DFT results

According to one-shot HSE06 on r2SCAN+rVV10 orbitals and geometries, a free-standing (-111) slab of monoclinic (P21/c) HfO2 with 6 cation layers (p(2×1) cell, clean slab) (remark: this method missed its lab check; the k-mesh can miss a band edge) has an ionization energy (IE) from the bulk VBM to the mean vacuum level of the two faces of 8.02 eV.

According to HSE06 on r2SCAN+rVV10 geometries, a free-standing (-111) slab of monoclinic (P21/c) Hf0.5Zr0.5O2 with 3 cation layers (alternately stacked Hf and Zr planes, 2 F replacing one O at a coverage of 4 substitution(s) per 44 Å² cell on each face) (remark: not checked against measurements; the k-mesh can miss a band edge) has a VBM depth below the mean vacuum level of the two faces of 10.88 eV, an average electron affinity (EA) of the top and bottom surfaces of 4.84 eV and a calculated bandgap (counting any surface states) of 6.05 eV.

According to r2SCAN+rVV10, a free-standing ZrO2 slab (parent phase: polar orthorhombic Pca21, orientation: (110), cation layers: 8) (bulk P along [001], 1 surface oxygen per face per 37 Å² cell replaced, each by 2 chlorine atoms) (remark: the same calculation in HSE06 missed its lab check; the k-mesh can miss a band edge) has an ionization energy (IE) from the bulk VBM to the mean vacuum level of the two faces of 8.78 eV.